{"formula": "amorphous InGaZnO4 (a-InGaZnO4)", "case": "O atom (bonded to 1 In, 1 Ga and 1 Zn; to 2 In, 1 Ga and 1 Zn without the defect; 2.95 Å from the defect) at an O vacancy (charge 0; the missing O was bonded to 2 In and 2 Zn; nearest metals In at 1.4 Å, Zn at 1.8 Å, In at 2.4 Å, Zn at 2.8 Å and In at 3.8 Å)", "xc": "r2SCAN", "remark": "such values missed their lab check; a learned potential made the glass", "C_Q(¹⁷O) [MHz]": 4.80, "EFG tensor asymmetry": 0.87}
{"formula": "layered hexagonal (held flat) GaN with Ca on 25% of the cation sites and Ti on 25% of the cation sites", "case": "stress-free, one quasi-random Ga24Ca12Ti12N48 cell", "xc": "LDA", "remark": "not checked against measurements", "energy relative to the wurtzite phase [meV per formula unit]": 161.8}
{"formula": "initially bare Ni(100), after adsorbing 16.7 N per nm²", "case": "0.96 nm² cell", "xc": "rev-vdW-DF2//r2SCAN+rVV10", "remark": "a rebuilt layer, which a real surface needn't reach; its electronic state is in doubt; r2SCAN+rVV10 missed its lab check on level shifts", "surface work function [eV]": 5.30, "work function change relative to the unmodified surface [eV]": 0.11}
{"formula": "gaseous IrCp(CO)2", "case": "name: dicarbonyl(cyclopentadienyl)iridium", "xc": "ωB97M-V//ωB97X-D3(BJ)", "carbon 2p content of the orbital containing the added electron in the relaxed negative ion [%]": 42, "iridium 5d content of the orbital containing the added electron in the relaxed negative ion [%]": 27, "carbon 2s content of the orbital containing the added electron in the relaxed negative ion [%]": 12, "oxygen 2p content of the orbital containing the added electron in the relaxed negative ion [%]": 11, "contribution from outside the free atoms' occupied shells to the extra electron's orbital in the optimised anion [%]": 8, "r.m.s. radius of the attached electron's orbital in the geometry-optimised anion [Å]": 2.3}
{"formula": "bare rutile SnO2(110)", "case": "reaction SiMe3(NMe2) → SiMe3* + NMe2* (dissociative adsorption), 1.29 nm² cell", "xc": "rev-vdW-DF2//r2SCAN+rVV10", "remark": "r2SCAN+rVV10 missed its lab check on barriers; a spin crossing wasn't calculated; sensitive to the slab's thickness; the path was followed in a higher electronic state", "activation energy from the adsorbed state [eV]": 0.75, "apparent barrier referenced to separated reactants [eV]": -0.69, "E_a,overall (largest energy increase from any state to a later one) [eV]": 0.75}
{"formula": "monoclinic (P21/c) HfO2 with Ce on 12.5% of the cation sites", "case": "clamped to the polar phase's (001) plane at +2% biaxial strain, in its own lowest orientation, one quasi-random Hf28Ce4O64 cell", "xc": "r2SCAN+rVV10", "β angle [deg]": 99.2, "volume/cation [Å^3]": 35.52, "mean biaxial stress (tension positive) [GPa]": 0.2}
{"formula": "amorphous oxide with a metal composition of In:Ga:Zn = 10:1:1", "case": "O atom (bonded to 2 In and 1 Ga at 1.92 to 2.11 Å), quenched structure 2, no defects", "xc": "r2SCAN with semicore states", "remark": "such values missed their lab check; a learned potential made the glass", "C_Q(¹⁷O) [MHz]": 3.33}
{"formula": "gaseous MoOCl", "xc": "PBE0-D3(BJ)", "energy of the broken-symmetry doublet relative to the quartet [kJ/mol]": 48.6}
{"formula": "Al/Co-terminated CoAl(110) with C in a subsurface interstitial position", "case": "1.5 × 10¹⁴ C atoms/cm², most stable position in the 2.15–4.3 Å depth range", "xc": "rev-vdW-DF2", "remark": "this method missed its lab check on pure metals; a whole plane shifted sideways, so it may depend on the slab's size", "carbon absorption energy from CH4 gas with release of 2 H2 to the gas phase (positive = endothermic) [eV]": 3.80, "E_rel with respect to C_ads [eV]": 2.21}
{"formula": "reaction NiCp2* → Ni(cyclo[CCHCHCHCH])(Cp)* + H* on Ni/Si-terminated NiSi(111) precovered with 2.6 H per nm²", "case": "surface cell area 1.54 nm²", "xc": "harmonic transition-state theory on rev-vdW-DF2", "remark": "this method missed its lab check on clean surfaces' barriers; any barrier to entering the layer is left out; may be too fast, as any rise to the separated fragments isn't counted", "log10(reaction probability per collision from the gas) at 300 °C, site blocking by the layer ignored": -0.2}
{"formula": "ZnF2 (bulk)", "sg": "P42/mnm", "case": "etch reaction ZnF2(s) + Hhfac(g) → ZnF(hfac)(g) + HF(g)", "xc": "r2SCAN+rVV10", "overall reaction energy per atom removed [eV]": 2.33}
{"formula": "product complex for the gas-phase ligand-exchange reaction InF3 + Al(C2H5)3 → In(C2H5)F2 + Al(C2H5)2F", "case": "spin-zero state", "xc": "PBE0-D3(BJ)//ωB97X-D3(BJ)", "remark": "not checked against measurements", "H_rel (298 K, separated reactants as zero) [kJ/mol]": -360.9}
{"formula": "iPr-dad adsorbed on Co/Si-terminated CoSi2(110)", "case": "iPr-dad: 1,4-diisopropyl-1,4-diazabutadiene", "xc": "detailed balance with unit sticking on r2SCAN+rVV10//rev-vdW-DF2", "remark": "the same calculation in rev-vdW-DF2 missed its lab check on binding energies", "log10 of the thermal desorption rate constant k_des in s⁻¹ at 200 °C": -12.1, "log10 of the thermal desorption rate constant k_des in s⁻¹ at 300 °C": -6.5, "log10 of the thermal desorption rate constant k_des in s⁻¹ at 400 °C": -2.6}
{"formula": "ZrO2:(La,Nb) in the polar Pca2₁ phase, on 6.25% and 6.25% of cation sites respectively", "case": "cell relaxed to zero stress, single Zr28La2Nb2O64 SQS, all units switched together via the tetragonal structure", "xc": "HSE06 on r2SCAN+rVV10 geometries", "computed band gap E_g (at the transition state) [eV]": 4.85}
{"formula": "HfF4(100) with one added HfF4 unit", "case": "reaction Hf(hfac)3* + F* + Hhfac(g) → Hf(hfac)4* + HF(g) at the added Hf atom (originally bonded to 6 F), 1.52 nm² cell", "xc": "rev-vdW-DF2//r2SCAN+rVV10", "remark": "not checked against measurements; a state may be metastable; crowded by its periodic images", "reaction energy of the ligand's uptake [eV]": 0.14}
{"formula": "monoclinic zirconia", "case": "V_O defect, charge -1, spin 1/2, on the O site with 4 Zr at a mean 2.21 Å, about C1 symmetry, nucleus: Zr with 6 O at 2.07 to 2.26 Å, 3.43 Å from the atom with the most spin", "xc": "DD-PBE0 on HSE06 geometries", "Voronoi spin population of the atom [electrons]": 0.077}